Crystal	Functional	Grain-boundary energy γGB [J/m2]
Σ11 (332) coincidence site lattice (CSL) boundary in Mo	r2SCAN (VASP, on a learned potential's structure, cutoff ev: 450, mesh ang: 45, semicore: True)	1.951